Simulation summary

Calculations on the O atom (of those within 4 Å) whose 1s level changes most at an O vacancy (charge 0) in amorphous 1:3:2 indium-gallium-zinc oxide with r²SCAN with half a core hole (remark: such values missed their lab check; a learned potential made the glass; some sites include a lasting rearrangement of the glass) yield a mean O K-edge absorption onset over 32 sites (cross-section threshold 0.25 Mb, 1 eV broadening, calibrated to the measured ZnO peak) of 532.19 eV, a lowest O K-edge XAS onset energy among 32 sites (at a cross section of 0.25 Mb, broadened by 1 eV, aligned to the experimental ZnO peak) of 531.34 eV, an O K-edge XANES onset energy (maximum across 32 sites, 0.25 Mb cross-section criterion, 1 eV broadening, energy scale aligned with the measured ZnO peak) of 533.04 eV, an O K-edge onset std. dev. (1σ, 32 sites) of 0.45 eV, an onset energy of oxygen K-shell absorption (0.25 Mb crossing, 1 eV spectral broadening, calibrated with the measured ZnO peak, average of the 10 atoms with bonds to 2 Ga and 1 Zn) of 532.36 eV and an onset energy of oxygen K-shell absorption (0.25 Mb crossing, 1 eV spectral broadening, calibrated with the measured ZnO peak, average of the 5 atoms with bonds to 1 Ga and 3 Zn) of 532.03 eV.
Calculations on an O atom (neighbours Zn at 1.88 Å (which has 3 O), Zn at 1.99 Å (4 O), Zn at 2.14 Å (4 O), In at 2.20 Å (6 O); 3.05 Å from the defect) at an O vacancy (charge +2; the missing O was bonded to 4 Zn; nearest metals Zn at 2.0 Å, Zn at 2.1 Å, Zn at 2.3 Å, Zn at 2.5 Å and Zn at 3.5 Å) in amorphous In-Zn mixed oxide with a molar In-to-Zn ratio of 1:2 (1 eV line broadening, absolute energy scale set by the measured peak of ZnO) with LAK with a full core hole on r²SCAN geometries (remark: such values missed their lab check; a learned potential made the glass; includes a lasting rearrangement of the glass) yield an O K-edge absorption threshold (taken at a cross-section of 0.25 Mb) of 531.40 eV, an O K-edge absorption centroid position in the 528–548 eV window of 538.35 eV, an O K-edge XANES peak energy (peak 1 of 3) of 534.6 eV, an E_peak (O K-edge XAS, 2nd of 3 peaks) of 538.8 eV and an energy of the 3rd of 3 absorption maxima at the oxygen K edge of 545.8 eV.